First-principles data

Compound, Space group, Functional, Remark, "Calculated k-mesh bandgap (can be wider than the actual bandgap, values under 0.1 eV given as 0) [eV]"
cubic Co12Ni10InSi6, #216, DFT-PBE, -, 0.00
tetragonal DyV4Al8, #139, DFT-PBE, 4f levels left out, 0.00
monoclinic Gd2EuPd9As6, #12, PBE+U, -, 0.00
CsNa3Mn2F12, P-4m2, PBE+U, -, 3.22
monoclinic K3NaMnO4, #15, PBE+U, -, 0.44
cubic Na8VBi4, #227, DFT-PBE, -, 0.00
tetragonal CsRb2VF7, #127, DFT (r2SCAN), -, 0.77
monoclinic Ag2MnF5, #15, PBE+U, -, 1.44
trigonal CaAlVO5, #152, PBE+U, -, 2.81
tetragonal V4CoB2Ge, #140, DFT-PBE, -, 0.00
Pb2CoVO6, C2/m, PBE+U, -, 0.57
triclinic RbV8O16, #2, PBE+U, -, 0.27
orthorhombic Na4BaGdSi8, #46, PBE+U, -, 0.00
hexagonal Nb3Co3GeSi2, #189, DFT-PBE, -, 0.00
monoclinic Cu2MnSiO4, #7, DFT (r2SCAN), -, 0.93
WVO4, Pna21, PBE+U, -, 1.11
monoclinic NaTlV2O6, #15, DFT (r2SCAN), -, 2.78
Ca2PdVO5, P-1, PBE+U, -, 0.00
tetragonal MnCoNiF6, #102, PBE+U, -, 3.34
monoclinic MnNiMo2O8, #12, PBE+U, -, 2.11
orthorhombic NiCr2Mn2Ge4, #64, DFT-PBE, -, 0.00
tetragonal NaHo4Co10P10, #87, DFT-PBE, 4f levels left out, 0.00
hexagonal Gd2IrGe3, #194, PBE+U, -, 0.00
DyVPt2, Pnma, DFT-PBE, 4f levels left out, 0.00
Ba2Co6P5, I4/mmm, DFT-PBE, -, 0.00
SrCr2Ge2O8, P-3, DFT (r2SCAN), -, 1.50
Sr3Co8Tl2Sn, Pnnm, DFT-PBE, -, 0.00
Ca3CoO4F, I4/mcm, DFT (r2SCAN), -, 0.82
rhombohedral Bi4CrCo3O12, #146, DFT (r2SCAN), -, 0.00
cubic CoTi2O4, #227, PBE+U, -, 0.00
orthorhombic Mn2Ga2O5, #46, DFT (r2SCAN), -, 1.00
orthorhombic Ca2Cr2Rh3C4, #69, DFT-PBE, -, 0.00